DFT results

When monoclinic Y3SbO3 [C2/m, monoclinic] is calculated with r2SCAN, the high-frequency dielectric constant ε∞ is 7.86, the ionic part of the relative permittivity is 16.6, the refractive index is 2.80, the birefringence δ is 0.738, the reflectance in the transparent region below the gap is 0.225 and the electronic polarizability is 21.5 Å³ per formula unit.

When tetragonal MnTiTaO6 [P42nm, tetragonal] is calculated with HSE06, the high-frequency dielectric constant ε∞ is 5.48, the refractive index is 2.34, the birefringence δ is 0.287, the reflectance in the transparent region below the gap is 0.161 and the electronic polarizability is 14.1 Å³ per formula unit.